Cu1 P2 S6 V1 (C2, #5) by DFT-LDA → mean atomic volume 18 A^3/atom
C1 Ge1 Mg1 S1 (Pmm2, #25) by DFT (PBEsol) → mean atomic volume 17 A^3/atom
Ge1 Ni2 Si1 Yb1 (I4mm, #107) by PET-OMat-S (machine-learned potential) → minimum optical phonon frequency ω_min at the Γ point (imaginary modes negative) 107.5 cm-1
Ba3 O9 Ti2 Zr1 (P4/mmm, #123), ε_biax = +3% in the (100) plane, all other strains zero by DFT (PBEsol) → mean in-plane normal stress in the tension-positive convention 10.43 GPa